Computed values

Q: What does PET-OMat-S (machine-learned potential) give for the (100) Pd$_3$Pt$_4$Sb surface [I4/mmm, tetragonal] (6.0 Å thick layer)?
A: The surface energy is 1.42 J/m².